Within PET-OMat-S (machine-learned potential), Sc2V3Cu in R-3m, no. 166 is found to have a shear modulus (Hill average) of 32.27 GPa, a Young's modulus (Hill average) of 86.60 GPa, an elastic constant C11 of 128.7 GPa, an elastic constant C12 of 82.03 GPa, an elastic constant C13 of 61.06 GPa and an elastic constant C33 of 154.5 GPa.